DFT results

NaCuTe (P4/nmm, no. 129) by the study of doping limits (r2SCAN+rVV10, against HSE06's band edges) => p-type pinning level E$_{pin}$ − E$_{VBM}$ -1.09 eV, n-type pinning energy below the CBM 1.51 eV
Pd on Pd(100) at −2% strain, at 450 K and 0.1 ML/s by PBE hop and exchange barriers with kinetic Monte Carlo => atoms exchanged into the seed 0.0 %
Ga$_{2}$UO$_{6}$ (P$\bar{3}$1m, no. 162) by HSE06 => calculated bandgap 3.17 eV
AcAlO$_{3}$ (P6$_{3}$/mmc, no. 194) by r²SCAN => E$_{f}$ -3.55 eV per atom
Ge, doped with 10^20.15 cm⁻³ Ga, grown at 780 °C by VASP (PBEsol with hybrid band edges) => log₁₀ of the valence-band hole concentration in cm⁻³ 20.15, acceptor ionization energy 0.00817 eV, log10 of the compensating charge concentration in cm⁻³ 13.4, solid solubility as log10(atoms/cm³) 20.57, supersaturation Δμ -0.280 eV
tungsten Σ5(310) tilt boundary with boron and carbon impurities by VASP (PBEsol) => embrittlement energy -0.480 eV per solute
ScCoNi (Imma, no. 74) by r²SCAN => theoretical density 6.66 g/cm^3, ΔE vs. competing phases 35 meV per atom, atomisation energy per atom 4.82 eV per atom, Fermi-level density of states 0.72 per eV per atom
Cs$_{2}$CaBr$_{4}$ (I4/mmm, no. 139) by r2SCAN+rVV10 => theoretical density 3.68 g/cm^3, ΔE vs. competing phases 8 meV per atom, atomisation energy per atom 3.58 eV per atom